DFT results

When a C atom (in C6H17HfN2; bonded to 3 H and C; one of 2 alike) of the adsorbed product of the step O-Hf(NEtMe)3* + H2 → O-HfH(NEtMe)2* + HNEtMe (earlier: Hf(NEtMe)4 binds at O-H and loses NEtMe as HNEtMe) on OH-terminated α-cristobalite SiO2(101) bearing 4.9 single Si–OH groups per square nanometer (coverage 0.61 per nm²) is calculated with PBEsol ΔSCF on r2SCAN+rVV10 geometries (remark: not checked against measurements; the product may have lower forms), the shift in C 1s binding energy from that of C bonded to 3 H and another C in tetrakis(ethylmethylamino)hafnium vapour is -0.37 eV.
When a C atom (in C2H5O; bonded to 3 H and C) of reacted MeCHO (turned into C2H5O (with H from the slab, on Ru)) on Ru(0001) with one fcc-bound H atom per top-layer Ru atom (coverage 0.99 per nm²) is calculated with PBEsol ΔSCF on r2SCAN+rVV10 geometries (remark: not checked against measurements; other products may be lower; the hole is probably overscreened in this small cell), the core-level C 1s binding-energy shift (relative to C bonded to 3 H and C in gaseous MeCHO, after adding the adsorbate-free surface's work function) is -1.59 eV.
We ran PBEsol ΔSCF on r2SCAN+rVV10 geometries on a C atom (in a molecule with no bond to the surface; bonded to 3 H and C) of intact adsorbed EtOH on hydroxyl-covered (0001) face of alpha-Al2O3 bearing 15.3 bridged OH groups per square nanometre (coverage 0.73 per nm²) (remark: not checked against measurements) and found that its core-level C 1s binding-energy shift (relative to C bonded to 3 H and C in gaseous EtOH) is -1.03 eV.
When a C atom (bonded to 3 H and Al) of intact adsorbed AlMe3 on surface-hydroxylated m-HfO2(-111) (2.3 OH_t and 2.3 OH_br per nm²) (coverage 0.76 per nm²) is calculated with PBEsol ΔSCF on r2SCAN+rVV10 geometries (remark: not checked against measurements), the ΔBE(C 1s) vs. C bonded to 3 H and Al in AlMe3(g) is -1.71 eV.